Simulation summary

## HfTi2AlN (space group Cmcm, orthorhombic)
r2SCAN results
C11: 311 GPa
C12: 74.8 GPa
C13: 109 GPa
C22: 268 GPa
C23: 72.3 GPa
C33: 318 GPa

## C2H7N (space group P2_1/c, monoclinic)
r2SCAN+rVV10 results
E_hull: 60 meV/atom
cohesive energy of the solid: 3.87 eV/atom
ρ: 1.05 g/cm³

## magnesium orthosilicate (space group Cmc2_1, orthorhombic)
r2SCAN results
C44: 146 GPa
C55: 69.3 GPa
C66: 44.3 GPa

## CaPt2Ga2 (space group P4/nmm, tetragonal)
r2SCAN results
width of the hyperbolic region: 0.00 eV
mean ε2 over 800–2500 nm (interband only, no Drude term): 50

## Na2MnH9 (space group P-62m, hexagonal)
r2SCAN results
shortest Mn–H bond length: 1.51 Å
shortest Na–H bond length: 2.29 Å

## SrPdInGa (space group R3m, rhombohedral)
r2SCAN results
Im ε_inter at ħω = 0.5 eV: 31
Im ε_inter at ħω = 0.75 eV: 25
Im ε_inter at ħω = 1 eV: 21
Im ε_inter at ħω = 1.25 eV: 16
Im ε_inter at ħω = 1.5 eV: 16
Im ε_inter at ħω = 2 eV: 9.0

## PdAl3 (space group P21/m)
r2SCAN results
avg. Bader charge (Pd): -3.27 e
avg. Bader charge (Al): 1.09 e

## TaNb2Ir (space group P4_2/mmc, tetragonal)
r2SCAN results
intraband plasma frequency: 4.04 eV
Fermi velocity v_F (rms): 4.86 ×10⁵ m/s
resistivity–mean free path product (ρλ): 15.4 ×10⁻¹⁶ Ω m²
smallest intraband plasma frequency: 4.03 eV
max. plasma freq.: 4.05 eV
ρλ product along the best axis: 15.1 ×10⁻¹⁶ Ω m²

## HoSnGe (space group Cmcm, orthorhombic)
r2SCAN results
real part ε_1 of the complex permittivity for 633 nm light: -2.0
Im(ε) at 633 nm: 18

## C14H11F6N2OP (space group P-1, triclinic)
r2SCAN+rVV10 results
E_hull: 190 meV/atom
cohesive energy of the solid: 5.09 eV/atom
ρ: 1.76 g/cm³

## Ba2As3O6Br (space group P2_1/m, monoclinic)
HSE06 results
calculated band-gap energy: 4.78 eV

## TiV3Ga2C2 (space group P3m1)
r2SCAN results
remark: metallic, and in good metals electrons carry most of the heat
electronic thermal conductivity from the Wiedemann–Franz law at 300 K: 23 W/(m·K)
bulk-to-shear modulus ratio: 1.42
speed of sound (longitudinal): 7.52 km s⁻¹
transverse wave speed c_T: 4.54 km s⁻¹
average speed of sound: 5.01 km s⁻¹
Debye temperature θ_D: 649 K
minimum lattice thermal conductivity κ_min: 1.7 W/(m·K)

## SrLa2In2 (space group P4/mbm, tetragonal)
r2SCAN results
resistivity × MFP, worst axis: 71.0 ×10⁻¹⁶ Ω m²
current spin polarization: 13 %

## SrMgGa2Si (space group Imm2, orthorhombic)
r2SCAN results
reflectivity (450 nm): 58 %
reflectivity (550 nm): 52 %
reflectivity (633 nm): 49 %
reflectivity (650 nm): 48 %

## KCuTeBr6 (space group C2, monoclinic)
r2SCAN+rVV10 results
calculated lowest direct bandgap: 1.29 eV
bandgap calculated with spin–orbit coupling (SOC): 1.06 eV

## Y6Sn5 (space group Ibam, orthorhombic)
r2SCAN results
mean atomic volume: 28.1 Å3/atom